Cl elimination from adsorbed SiClOCH3 to adsorbed SiOCH3 on Si-terminated ZrSi2(021) (lattice axes c < a < b) by RPBE//rev-vdW-DF2 (remark: not checked against measurements) → reaction energy relative to isolated adsorbed species, without coadsorbate interactions -0.65 eV